Relaxed structures from a DFT study of these cases:
- H2 adsorbed on AlN(0001), with NH2 on three in four of the top Al atoms and NH3 on the rest, carrying the product of N-H* + MoO2(acac)2 → N-MoO(OH)(acac)2*
- the reaction MoO(OH)(acac)2* + H2 → MoHO(OH)(acac)* + Hacac on AlN(0001), with NH2 on three in four of the top Al atoms and NH3 on the rest, carrying the product of N-H* + MoO2(acac)2 → N-MoO(OH)(acac)2*
- the reaction MoO(OH)(acac)2* + H2 → (MoO(OH)(acac)2·H2)* (with its H-H bond parted) on AlN(0001), with NH2 on three in four of the top Al atoms and NH3 on the rest, carrying the product of N-H* + MoO2(acac)2 → N-MoO(OH)(acac)2*
- the reaction MoO(OH)(acac)2* + H2 → MoHO(acac)2* + H2O on AlN(0001), with NH2 on three in four of the top Al atoms and NH3 on the rest, carrying the product of N-H* + MoO2(acac)2 → N-MoO(OH)(acac)2*

They can include metastable forms and reference structures, such as a clean host or a free molecule. Learned potentials proposed many of the starting structures, and made any amorphous part.

A slab (Al48C10H52MoN60O6), relaxed in r2SCAN+rVV10 with the first 57 atoms held:
177
Lattice="10.7517 0 0 -5.3759 9.3113 0 0 0 32.5" pbc="T T F"
H 1.787 0.009 6
H -0.886 1.552 6
H 1.786 3.095 6
H 7.163 3.113 6
H 4.49 4.656 6
H 1.787 6.216 6
H 7.163 6.199 6
H -0.885 7.759 6
H 1.787 9.303 6
N 7.169 0.002 7.022
N 4.48 1.552 7.023
N 9.854 1.552 7.022
N 1.793 3.106 7.022
N 7.169 3.103 7.022
N -0.896 4.656 7.023
N 4.478 4.656 7.022
N -3.583 6.209 7.023
N 1.793 6.206 7.022
N -0.897 7.76 7.023
N 4.48 7.759 7.023
N -3.583 9.31 7.023
Al 3.621 0.063 7.587
Al 0.896 1.552 7.617
Al 6.199 1.552 7.587
Al 3.62 3.04 7.587
Al -1.755 3.167 7.587
Al 0.823 4.656 7.587
Al 6.272 4.656 7.617
Al -1.755 6.144 7.587
Al 3.62 6.271 7.587
Al 0.896 7.76 7.617
Al 6.199 7.759 7.587
Al 3.621 9.248 7.587
N 3.584 0 9.482
N 8.96 0 9.482
N 0.896 1.552 9.482
N 6.272 1.552 9.482
N -1.792 3.104 9.482
N 3.584 3.104 9.482
N 0.896 4.656 9.482
N 6.272 4.656 9.482
N -1.792 6.208 9.482
N 3.584 6.208 9.482
N -4.48 7.759 9.482
N 0.896 7.759 9.482
Al 1.792 0 10.07
Al 7.168 0 10.07
Al -0.896 1.552 10.07
Al 4.48 1.552 10.07
Al 1.792 3.104 10.07
Al 7.168 3.104 10.07
Al -0.896 4.656 10.07
Al 4.48 4.656 10.07
Al -3.584 6.208 10.07
Al 1.792 6.208 10.07
Al -0.896 7.759 10.07
Al 4.48 7.759 10.07
N 1.794 0.005 11.948
N 7.167 0 11.946
N 4.479 4.652 11.949
N 7.16 6.204 11.94
N -0.891 1.546 11.954
N 4.485 1.552 11.96
N 1.795 3.1 11.953
N 7.161 3.103 11.95
N -0.895 4.655 11.95
N 1.787 6.217 11.959
N -0.891 7.761 11.95
N 4.48 7.763 11.956
Al 8.953 3.1 12.543
Al 6.279 1.543 12.588
Al 0.903 1.55 12.573
Al 3.589 3.101 12.579
Al 0.899 4.652 12.552
Al 6.267 4.657 12.575
Al -1.802 6.212 12.552
Al 3.589 6.204 12.553
Al -4.472 7.761 12.559
Al 0.895 7.78 12.587
Al -1.79 9.31 12.57
Al 3.571 9.31 12.572
N 8.959 3.096 14.418
N 0.896 4.655 14.443
N 6.259 4.66 14.442
N -1.814 6.199 14.42
N 3.583 6.209 14.433
N -4.472 7.767 14.435
N -1.79 9.308 14.448
N 8.953 -0.001 14.464
N 6.285 1.538 14.473
N 0.897 1.556 14.455
N 3.585 3.095 14.472
N 0.901 7.786 14.469
Al 4.49 1.544 15.038
Al 9.851 1.547 14.989
Al -0.91 4.657 14.955
Al 1.781 6.22 14.97
Al 4.49 7.753 14.981
Al 1.799 0.003 15.069
Al 1.795 3.103 15.086
Al 7.157 3.116 15.054
Al 4.478 4.653 15.104
Al 7.147 6.206 15.079
Al -0.898 7.742 15.074
Al 7.177 0.009 15.223
N 1.65 0.036 16.914
N 4.606 1.313 16.943
N -0.897 1.775 16.906
N 1.641 3.16 16.941
N 7.273 3.227 16.887
N -0.951 4.704 16.886
N 4.337 4.774 16.933
N 1.903 6.293 16.878
N 7 6.264 16.901
N -0.942 7.492 16.874
N 4.486 7.906 16.901
H 5.556 0.933 17.125
H -0.021 2.295 17.127
H 9.063 2.384 17.14
H -0.899 5.729 17.118
H 1.999 7.293 17.134
H 5.349 8.432 17.147
N 1.882 9.292 17.078
H 4.001 0.543 17.223
H -1.857 4.301 17.192
H 2.779 5.802 17.176
H -1.864 7.262 17.234
H 3.659 8.45 17.205
H 6.513 3.755 17.303
H 1.823 4.073 17.336
H -0.192 4.199 17.34
H 1.476 0.908 17.39
H 7.219 2.338 17.383
H 5.156 5.186 17.368
H 4.484 7.041 17.437
H -3.907 7.116 17.416
H 2.255 2.59 17.516
H 4.047 3.997 17.514
H 7.293 5.547 17.547
H 1.131 6.013 17.474
H -3.039 8.858 17.474
H 9.766 1.039 17.62
H -0.438 7.972 17.622
H 4.468 2.015 17.699
Mo 1.743 9.087 18.942
O 3.729 2.752 19.076
O 6.511 1.843 19.221
O 2.595 7.6 19.2
O 0.088 8.63 19.162
O 9.182 0.644 19.314
H -4.295 9.259 19.507
H 0.794 1.683 19.604
H 0.119 6.306 19.615
H 8.699 3.223 19.688
H 0.095 5.561 19.683
C 4.174 3.552 19.937
C 6.612 2.881 19.957
H 2.984 5.332 19.984
C 0.649 0.736 20.131
C 9.937 0.462 20.331
C 5.541 3.714 20.283
C 7.97 3.234 20.502
C 3.178 4.458 20.617
H 2.236 3.924 20.747
H 7.975 4.209 20.987
H 5.764 4.528 20.961
O 7.177 0.042 21.144
H 1.202 0.768 21.067
H 8.292 2.475 21.217
C 9.498 0.054 21.586
H 3.53 4.83 21.578
C 2.768 9.21 21.937
H 4.864 9.245 22.363
H 1.924 7.902 23.372
C 2.407 8.882 23.359
H 7.046 0.291 23.718
H 3.268 8.869 24.023

A slab (Al48C10H52MoN60O6), relaxed in r2SCAN+rVV10 with the first 57 atoms held:
177
Lattice="10.7517 0 0 -5.3759 9.3113 0 0 0 32.5" pbc="T T F"
H 1.787 0.009 6
H -0.886 1.552 6
H 1.786 3.095 6
H 7.163 3.113 6
H 4.49 4.656 6
H 1.787 6.216 6
H 7.163 6.199 6
H -0.885 7.759 6
H 1.787 9.303 6
N 7.169 0.002 7.022
N 4.48 1.552 7.023
N 9.854 1.552 7.022
N 1.793 3.106 7.022
N 7.169 3.103 7.022
N -0.896 4.656 7.023
N 4.478 4.656 7.022
N -3.583 6.209 7.023
N 1.793 6.206 7.022
N -0.897 7.76 7.023
N 4.48 7.759 7.023
N -3.583 9.31 7.023
Al 3.621 0.063 7.587
Al 0.896 1.552 7.617
Al 6.199 1.552 7.587
Al 3.62 3.04 7.587
Al -1.755 3.167 7.587
Al 0.823 4.656 7.587
Al 6.272 4.656 7.617
Al -1.755 6.144 7.587
Al 3.62 6.271 7.587
Al 0.896 7.76 7.617
Al 6.199 7.759 7.587
Al 3.621 9.248 7.587
N 3.584 0 9.482
N 8.96 0 9.482
N 0.896 1.552 9.482
N 6.272 1.552 9.482
N -1.792 3.104 9.482
N 3.584 3.104 9.482
N 0.896 4.656 9.482
N 6.272 4.656 9.482
N -1.792 6.208 9.482
N 3.584 6.208 9.482
N -4.48 7.759 9.482
N 0.896 7.759 9.482
Al 1.792 0 10.07
Al 7.168 0 10.07
Al -0.896 1.552 10.07
Al 4.48 1.552 10.07
Al 1.792 3.104 10.07
Al 7.168 3.104 10.07
Al -0.896 4.656 10.07
Al 4.48 4.656 10.07
Al -3.584 6.208 10.07
Al 1.792 6.208 10.07
Al -0.896 7.759 10.07
Al 4.48 7.759 10.07
N 1.791 0.004 11.948
N 7.172 -0.001 11.947
N -0.896 4.654 11.949
N 7.16 6.204 11.942
N -0.889 7.764 11.947
N -0.893 1.547 11.956
N 4.484 1.553 11.958
N 1.796 3.1 11.953
N 7.159 3.103 11.951
N 4.479 4.652 11.951
N 1.789 6.213 11.96
N 4.48 7.763 11.955
Al 8.951 3.101 12.548
Al -1.799 6.215 12.543
Al 3.584 0.001 12.565
Al 6.277 1.54 12.585
Al 0.901 1.551 12.572
Al 3.589 3.101 12.581
Al 0.897 4.649 12.551
Al 6.266 4.656 12.576
Al 3.592 6.207 12.558
Al -4.477 7.76 12.563
Al 0.898 7.778 12.583
Al 3.575 9.308 12.579
N 3.579 0 14.44
N 8.952 3.101 14.425
N 0.89 4.649 14.442
N 6.258 4.66 14.448
N -1.803 6.21 14.408
N 3.585 6.21 14.44
N -4.478 7.759 14.441
N 6.283 1.53 14.466
N 0.897 1.559 14.453
N 3.588 3.094 14.475
N 0.905 7.78 14.463
N 3.586 9.309 14.475
Al 4.495 1.539 15.043
Al 9.852 1.552 15.001
Al -0.917 4.662 14.964
Al 1.78 6.212 14.959
Al 4.482 7.755 15.026
Al 1.787 0.002 15.063
Al 1.794 3.102 15.086
Al 7.148 3.107 15.059
Al 4.478 4.652 15.102
Al 7.166 6.201 15.058
Al -0.896 7.756 15.052
Al 7.184 0.004 15.22
N 1.771 0.038 16.898
N 4.535 1.289 16.95
N -0.909 1.824 16.904
N 1.639 3.126 16.94
N 7.225 3.134 16.895
N 4.311 4.727 16.928
N -0.983 4.774 16.895
N 1.9 6.239 16.862
N 7.066 6.207 16.911
N -0.895 7.548 16.874
N 4.656 7.745 16.951
H -0.026 2.339 17.118
H 9.052 2.446 17.114
H 2.778 5.715 17.119
H -0.967 5.824 17.1
H 5.476 7.119 17.138
H 2.051 7.219 17.149
N 1.9 9.29 17.062
H 3.735 0.685 17.179
H 5.387 0.745 17.17
H -1.878 4.374 17.218
H 5.024 8.66 17.204
H 7.216 2.2 17.307
H 6.424 3.569 17.344
H 6.982 5.292 17.335
H 1.877 4.003 17.381
H -0.227 4.298 17.382
H -2.918 6.638 17.41
H -0.111 7.882 17.434
H -1.673 7.967 17.369
H -3.667 8.506 17.449
H 1.452 0.801 17.472
H 2.216 2.487 17.479
H 4.034 3.919 17.471
H 4.961 5.238 17.511
H 1.147 5.952 17.477
H 9.736 1.111 17.644
H 4.511 2.009 17.699
H 3.925 7.56 17.672
Mo 1.889 9.032 18.895
O 2.854 7.567 19.037
O 3.807 2.761 19.105
O 0.288 8.455 19.184
O 9.306 0.64 19.278
O 6.578 1.735 19.276
H 0.834 1.814 19.483
H 1.317 0.117 19.571
H 0.26 6.187 19.613
H 8.799 3.129 19.667
H 0.263 5.439 19.672
C 4.291 3.557 19.946
C 6.712 2.802 19.965
H 3.2 5.402 20.005
C 0.769 0.908 20.091
C 10.085 0.501 20.288
C 5.669 3.678 20.269
C 8.08 3.149 20.489
C 3.339 4.509 20.628
H 2.368 4.028 20.741
H 5.926 4.503 20.921
H 1.281 1.086 21.034
H 8.096 4.127 20.965
O 1.998 9.171 21.133
H 8.408 2.393 21.205
C 9.696 0.036 21.534
H 3.703 4.847 21.599
C 2.983 9.081 21.903
H 5.078 9.273 22.302
C 2.705 8.703 23.334
H 1.633 8.619 23.492
H 3.181 7.745 23.558
H 8.503 0.127 24.021

A slab (Al48C10H50MoN60O6), relaxed in r2SCAN+rVV10 with the first 57 atoms held:
175
Lattice="10.7517 0 0 -5.3759 9.3113 0 0 0 32.5" pbc="T T F"
H 1.787 0.009 6
H -0.886 1.552 6
H 1.786 3.095 6
H 7.163 3.113 6
H 4.49 4.656 6
H 1.787 6.216 6
H 7.163 6.199 6
H -0.885 7.759 6
H 1.787 9.303 6
N 7.169 0.002 7.022
N 4.48 1.552 7.023
N 9.854 1.552 7.022
N 1.793 3.106 7.022
N 7.169 3.103 7.022
N -0.896 4.656 7.023
N 4.478 4.656 7.022
N -3.583 6.209 7.023
N 1.793 6.206 7.022
N -0.897 7.76 7.023
N 4.48 7.759 7.023
N -3.583 9.31 7.023
Al 3.621 0.063 7.587
Al 0.896 1.552 7.617
Al 6.199 1.552 7.587
Al 3.62 3.04 7.587
Al -1.755 3.167 7.587
Al 0.823 4.656 7.587
Al 6.272 4.656 7.617
Al -1.755 6.144 7.587
Al 3.62 6.271 7.587
Al 0.896 7.76 7.617
Al 6.199 7.759 7.587
Al 3.621 9.248 7.587
N 3.584 0 9.482
N 8.96 0 9.482
N 0.896 1.552 9.482
N 6.272 1.552 9.482
N -1.792 3.104 9.482
N 3.584 3.104 9.482
N 0.896 4.656 9.482
N 6.272 4.656 9.482
N -1.792 6.208 9.482
N 3.584 6.208 9.482
N -4.48 7.759 9.482
N 0.896 7.759 9.482
Al 1.792 0 10.07
Al 7.168 0 10.07
Al -0.896 1.552 10.07
Al 4.48 1.552 10.07
Al 1.792 3.104 10.07
Al 7.168 3.104 10.07
Al -0.896 4.656 10.07
Al 4.48 4.656 10.07
Al -3.584 6.208 10.07
Al 1.792 6.208 10.07
Al -0.896 7.759 10.07
Al 4.48 7.759 10.07
N 1.792 0.005 11.944
N 7.166 3.107 11.948
N 4.481 4.656 11.948
N 7.163 6.203 11.944
N -0.888 7.755 11.947
N 1.792 9.308 11.947
N 9.857 1.545 11.957
N 4.485 1.553 11.955
N 1.788 3.105 11.951
N -0.893 4.654 11.956
N 1.789 6.215 11.96
N 4.478 7.762 11.962
Al 6.285 1.547 12.57
Al 0.901 1.552 12.569
Al 3.582 3.107 12.56
Al 8.955 3.101 12.553
Al 0.899 4.66 12.567
Al 6.269 4.656 12.58
Al -1.799 6.21 12.559
Al 3.585 6.203 12.565
Al -4.471 7.759 12.561
Al 0.896 7.773 12.593
Al -1.79 9.303 12.551
Al 3.569 9.31 12.578
N 6.287 1.546 14.447
N 0.899 1.56 14.448
N -1.788 3.096 14.433
N 3.577 3.098 14.439
N -1.806 6.198 14.431
N -4.467 7.769 14.435
N -1.787 9.299 14.422
N 8.943 0.002 14.479
N 0.898 4.668 14.467
N 6.263 4.655 14.451
N 3.582 6.204 14.451
N 0.899 7.78 14.475
Al 4.486 1.54 14.954
Al 9.852 1.554 15
Al -0.906 4.657 14.988
Al 1.787 6.227 15.033
Al 4.486 7.76 14.988
Al 1.81 0.012 15.051
Al 1.798 3.115 15.078
Al 7.166 3.108 15.076
Al 4.482 4.639 15.09
Al 7.156 6.204 15.085
Al -0.902 7.742 15.08
Al 7.153 0.016 15.2
N 1.783 0.003 16.907
N 4.605 1.517 16.867
N -0.725 1.598 16.918
N 1.716 3.108 16.924
N 7.268 3.27 16.895
N 4.455 4.526 16.926
N -1.008 4.628 16.909
N 7.03 6.198 16.915
N 1.957 6.408 16.937
N -0.905 7.606 16.887
N 4.711 7.749 16.881
N 7.119 0.024 17.057
H 5.507 1.079 17.138
H 0.118 2.193 17.105
H -1.942 4.192 17.13
H 5.098 6.827 17.103
H 1.931 7.433 17.12
H 5.559 8.332 17.06
H 4.622 2.476 17.234
H -0.993 5.612 17.209
H 2.878 6.085 17.233
H 10.287 0.684 17.275
H 3.888 0.977 17.34
H 6.402 3.622 17.287
H -2.816 8.822 17.335
H 2.384 2.529 17.413
H 7.324 5.387 17.439
H -1.687 7.27 17.428
H 1.604 0.831 17.454
H 7.534 2.507 17.514
H -0.289 4.171 17.462
H 3.633 4.294 17.464
H 5.114 5.04 17.494
H -3.639 7.018 17.494
H -0.206 7.98 17.516
H 9.273 1.853 17.59
H 1.555 3.89 17.553
H 1.321 6.027 17.666
H 4.026 7.967 17.652
Mo 7.462 0.105 18.861
O 8.359 1.61 18.989
O 0.924 4.996 19.004
O 3.326 8.201 19.041
O 0.616 7.878 19.328
O 5.751 1.38 19.408
H 4.959 3.997 19.478
H 3.68 2.851 19.862
H -0.975 3.149 19.965
C 0.098 5.01 19.954
H -1.556 9.21 20.129
C 4.618 3.279 20.228
C -0.28 7.5 20.154
C 5.652 2.199 20.383
C -0.559 6.162 20.445
H 0.651 3.069 20.64
C -0.247 3.685 20.586
C -1.1 8.543 20.864
O 7.504 0.104 21.116
H 4.427 3.816 21.154
H -1.31 5.99 21.204
H -1.874 8.095 21.482
H -0.454 9.166 21.485
C 6.396 2.141 21.557
H -0.681 3.792 21.58
C 7.256 1.072 21.879
H 6.223 2.903 22.304
H 8.989 1.118 23.1
C 7.908 1.036 23.235
H 7.72 0.067 23.7
H 7.566 1.835 23.891

A slab (Al48C10H52MoN60O6), relaxed in r2SCAN+rVV10 with the first 57 atoms held:
177
Lattice="10.7517 0 0 -5.3759 9.3113 0 0 0 32.5" pbc="T T F"
H 1.787 0.009 6
H -0.886 1.552 6
H 1.786 3.095 6
H 7.163 3.113 6
H 4.49 4.656 6
H 1.787 6.216 6
H 7.163 6.199 6
H -0.885 7.759 6
H 1.787 9.303 6
N 7.169 0.002 7.022
N 4.48 1.552 7.023
N 9.854 1.552 7.022
N 1.793 3.106 7.022
N 7.169 3.103 7.022
N -0.896 4.656 7.023
N 4.478 4.656 7.022
N -3.583 6.209 7.023
N 1.793 6.206 7.022
N -0.897 7.76 7.023
N 4.48 7.759 7.023
N -3.583 9.31 7.023
Al 3.621 0.063 7.587
Al 0.896 1.552 7.617
Al 6.199 1.552 7.587
Al 3.62 3.04 7.587
Al -1.755 3.167 7.587
Al 0.823 4.656 7.587
Al 6.272 4.656 7.617
Al -1.755 6.144 7.587
Al 3.62 6.271 7.587
Al 0.896 7.76 7.617
Al 6.199 7.759 7.587
Al 3.621 9.248 7.587
N 3.584 0 9.482
N 8.96 0 9.482
N 0.896 1.552 9.482
N 6.272 1.552 9.482
N -1.792 3.104 9.482
N 3.584 3.104 9.482
N 0.896 4.656 9.482
N 6.272 4.656 9.482
N -1.792 6.208 9.482
N 3.584 6.208 9.482
N -4.48 7.759 9.482
N 0.896 7.759 9.482
Al 1.792 0 10.07
Al 7.168 0 10.07
Al -0.896 1.552 10.07
Al 4.48 1.552 10.07
Al 1.792 3.104 10.07
Al 7.168 3.104 10.07
Al -0.896 4.656 10.07
Al 4.48 4.656 10.07
Al -3.584 6.208 10.07
Al 1.792 6.208 10.07
Al -0.896 7.759 10.07
Al 4.48 7.759 10.07
N 1.792 0.002 11.947
N 1.79 3.098 11.943
N 4.481 4.653 11.945
N -3.583 6.208 11.947
N 1.788 6.215 11.95
N 1.792 9.307 11.949
N 4.485 1.547 11.959
N 9.855 1.55 11.961
N 7.163 3.105 11.958
N -0.897 4.659 11.954
N -0.89 7.76 11.951
N 4.481 7.764 11.954
Al 0.902 1.548 12.57
Al 6.279 1.538 12.575
Al -1.794 3.11 12.551
Al 3.581 3.101 12.557
Al 0.902 4.655 12.551
Al 6.269 4.666 12.567
Al -1.792 6.218 12.572
Al 3.584 6.208 12.552
Al -4.475 7.761 12.57
Al 0.896 7.768 12.595
Al -1.795 9.303 12.569
Al 3.572 9.305 12.576
N 0.893 1.551 14.446
N -1.796 3.115 14.447
N 3.574 3.092 14.435
N 0.902 4.649 14.424
N 6.269 4.665 14.439
N 3.591 6.207 14.424
N -4.475 7.761 14.448
N -1.801 9.309 14.449
N 6.284 1.539 14.469
N -1.788 6.216 14.454
N 0.9 7.773 14.471
N 3.575 9.307 14.471
Al 4.481 1.543 14.987
Al 9.852 1.545 14.988
Al 7.158 3.106 15.003
Al -0.882 4.67 14.989
Al 4.473 4.651 15.042
Al 1.8 6.21 15.037
Al 4.479 7.753 15.016
Al 1.786 0.007 15.087
Al 1.785 3.108 15.069
Al -3.584 6.207 15.094
Al -0.894 7.777 15.107
Al 1.793 9.296 15.204
N 1.863 0.15 16.932
N 4.485 1.518 16.92
N -0.86 1.794 16.877
N 1.633 3.11 16.913
N 7.043 3.304 16.895
N 4.459 4.428 16.864
N -0.777 4.843 16.927
N -3.464 6.133 16.934
N 1.661 6.204 16.864
N 4.604 7.654 16.919
N -0.998 7.759 16.941
N 7.264 0.043 17.046
H 6.04 3.579 17.018
H 0.021 2.338 17.05
H 7.483 4.203 17.143
H 0.127 5.394 17.07
H 3.588 1.087 17.209
H 9.097 2.356 17.165
H 3.553 4.09 17.177
H 1.657 7.146 17.248
H 5.567 7.404 17.154
H 5.264 0.991 17.333
H 4.517 2.477 17.282
H -1.564 5.41 17.252
H -2.759 6.783 17.289
H 1.991 2.328 17.446
H 2.342 5.716 17.432
H 4.045 6.921 17.36
H -0.231 7.287 17.403
H -3.14 8.64 17.394
H 1.057 0.415 17.483
H 1.62 3.931 17.5
H -0.703 4.035 17.531
H -1.101 8.591 17.5
H 9.84 1.024 17.607
H 4.762 5.082 17.582
H 4.386 8.451 17.572
H 7.222 2.631 17.698
H 6.612 5.949 17.669
O 9.426 0.128 18.799
Mo 7.64 0.206 18.802
O 7.404 1.932 19.064
O 4.772 6.022 19.174
O 2.274 7.443 19.233
O 5.496 0.03 19.342
H 3.207 1.456 19.579
H -1.116 2.843 19.688
H -0.49 3.252 19.733
H 5.455 3.562 19.845
H -0.179 6.657 19.762
H -2.411 9.041 19.819
C 4.157 5.278 19.967
C 1.936 6.479 19.997
C 3.411 0.624 20.261
C 2.779 5.414 20.313
C 4.898 0.444 20.392
C 4.923 4.142 20.604
C 0.544 6.491 20.564
O 7.717 0.111 21.04
H 2.37 4.664 20.979
H 0.308 5.569 21.092
H 2.925 0.833 21.212
H 4.299 3.475 21.197
H 5.695 4.565 21.253
H 0.439 7.334 21.252
C 5.506 0.712 21.615
C 6.874 0.503 21.885
H 4.875 1.045 22.427
C 7.389 0.732 23.28
H 8.122 1.541 23.252
H 2.54 9.149 23.616
H 6.6 0.984 23.986

A slab (Al48C10H52MoN60O6), relaxed in r2SCAN+rVV10 with the first 57 atoms held:
177
Lattice="10.7517 0 0 -5.3759 9.3113 0 0 0 32.5" pbc="T T F"
H 1.787 0.009 6
H -0.886 1.552 6
H 1.786 3.095 6
H 7.163 3.113 6
H 4.49 4.656 6
H 1.787 6.216 6
H 7.163 6.199 6
H -0.885 7.759 6
H 1.787 9.303 6
N 7.169 0.002 7.022
N 4.48 1.552 7.023
N 9.854 1.552 7.022
N 1.793 3.106 7.022
N 7.169 3.103 7.022
N -0.896 4.656 7.023
N 4.478 4.656 7.022
N -3.583 6.209 7.023
N 1.793 6.206 7.022
N -0.897 7.76 7.023
N 4.48 7.759 7.023
N -3.583 9.31 7.023
Al 3.621 0.063 7.587
Al 0.896 1.552 7.617
Al 6.199 1.552 7.587
Al 3.62 3.04 7.587
Al -1.755 3.167 7.587
Al 0.823 4.656 7.587
Al 6.272 4.656 7.617
Al -1.755 6.144 7.587
Al 3.62 6.271 7.587
Al 0.896 7.76 7.617
Al 6.199 7.759 7.587
Al 3.621 9.248 7.587
N 3.584 0 9.482
N 8.96 0 9.482
N 0.896 1.552 9.482
N 6.272 1.552 9.482
N -1.792 3.104 9.482
N 3.584 3.104 9.482
N 0.896 4.656 9.482
N 6.272 4.656 9.482
N -1.792 6.208 9.482
N 3.584 6.208 9.482
N -4.48 7.759 9.482
N 0.896 7.759 9.482
Al 1.792 0 10.07
Al 7.168 0 10.07
Al -0.896 1.552 10.07
Al 4.48 1.552 10.07
Al 1.792 3.104 10.07
Al 7.168 3.104 10.07
Al -0.896 4.656 10.07
Al 4.48 4.656 10.07
Al -3.584 6.208 10.07
Al 1.792 6.208 10.07
Al -0.896 7.759 10.07
Al 4.48 7.759 10.07
N 1.791 0.002 11.943
N 1.794 3.102 11.947
N -0.894 4.658 11.947
N 4.481 4.654 11.947
N 7.163 6.203 11.939
N 7.166 -0.001 11.954
N 9.857 1.546 11.957
N 4.488 1.552 11.964
N 7.16 3.101 11.955
N 1.787 6.217 11.951
N -0.886 7.762 11.952
N 4.474 7.762 11.961
Al 8.955 3.107 12.542
Al -1.798 6.214 12.547
Al 6.281 1.542 12.596
Al 0.905 1.552 12.564
Al 3.586 3.106 12.569
Al 0.903 4.658 12.559
Al 6.268 4.658 12.576
Al 3.578 6.199 12.561
Al -4.475 7.757 12.554
Al 0.903 7.769 12.6
Al -1.794 9.309 12.561
Al 3.568 9.31 12.576
N 3.57 0 14.436
N 0.9 1.553 14.438
N -1.789 3.109 14.415
N 0.9 4.657 14.434
N 6.27 4.663 14.445
N -1.8 6.212 14.416
N 3.581 6.197 14.436
N -4.479 7.756 14.427
N 8.943 0 14.483
N 6.287 1.534 14.503
N 3.587 3.102 14.455
N 0.91 7.779 14.487
Al 4.476 1.55 15.006
Al -0.891 1.557 14.977
Al -0.895 4.667 14.955
Al 4.482 7.746 14.965
Al -0.9 7.758 15.043
Al 1.793 3.103 15.081
Al 7.168 3.12 15.066
Al 4.489 4.658 15.086
Al -3.578 6.207 15.08
Al 1.801 6.207 15.086
Al -3.601 9.308 15.063
Al 1.796 9.304 15.219
N 1.703 0.048 16.902
N 4.402 1.37 16.924
N -0.914 1.787 16.875
N 1.622 3.166 16.927
N 7.316 3.172 16.893
N -0.892 4.775 16.891
N 4.543 4.8 16.928
N 1.817 6.1 16.91
N -3.529 6.211 16.907
N -0.873 7.615 16.872
N 4.523 7.705 16.884
H 3.531 0.851 17.13
H -0.05 2.327 17.108
H 8.986 2.355 17.084
H -0.882 5.806 17.101
N 7.251 0.056 17.156
H 1.741 4.162 17.166
H 4.603 6.704 17.164
H 5.353 8.211 17.203
H 5.155 0.764 17.253
H 7.13 4.089 17.287
H -0.075 4.331 17.311
H -1.745 4.359 17.269
H -0.05 7.974 17.341
H 5.237 4.223 17.387
H 3.67 4.607 17.403
H 1.019 6.472 17.405
H -1.635 8.014 17.402
H 3.704 8.093 17.35
H 1.426 0.828 17.475
H 9.783 1.012 17.531
H 6.902 2.473 17.492
H 6.424 5.993 17.485
H 2.597 6.346 17.498
H -2.743 6.462 17.482
H -3.544 8.528 17.464
H 4.402 2.162 17.578
H 2.243 2.682 17.567
Mo 1.74 9.286 18.936
O 3.766 2.738 19.231
O 2.733 7.622 19.178
O 0.166 8.689 19.212
O 6.533 1.886 19.319
O 9.166 0.743 19.369
H 0.66 1.988 19.534
H 1.151 0.298 19.604
H 8.724 3.29 19.705
H 5.977 7.007 19.744
H 5.265 7.216 19.669
H 2.585 4.989 19.792
C 6.648 2.955 20.038
C 4.209 3.615 19.986
C 0.62 1.085 20.148
H 2.625 7.308 20.082
C 5.587 3.787 20.338
C 9.947 0.664 20.374
C 8.015 3.318 20.535
C 3.217 4.59 20.589
H 5.825 4.653 20.942
H 8.022 4.304 20.995
H 1.156 1.259 21.078
H 3.694 5.407 21.13
O 1.883 9.246 21.21
H 8.358 2.581 21.265
H 2.565 4.043 21.274
C 9.562 0.242 21.646
C 2.86 9.253 22.007
H 10.318 0.224 22.42
C 2.543 8.949 23.447
H 2.009 7.998 23.502
H 7.237 0.402 23.825
H 3.43 8.912 24.076
